PBEsol gives Ga7P5As2 (R3m) a hole mass (harmonic mean over directions) of 0.204 m_e, a shear modulus (Hill average) of 50.02 GPa, a Young's modulus (Hill average) of 124.2 GPa, an elastic constant C11 of 155.3 GPa and an elastic constant C12 of 47.17 GPa.
r²SCAN gives Mg2CdZnTeSe3 (Pmm2) (remark: doubtful) a hole mass (harmonic mean over directions) of 0.399 m_e.
PBEsol gives NaScTe₂ (P4̄2₁m, No. 113) a hole mass (harmonic mean over directions) of 0.478 m_e.
optB88-vdW predicts that LiAgCdSiSe3Te (P1) has a hole mass (harmonic mean over directions) of 0.877 m_e.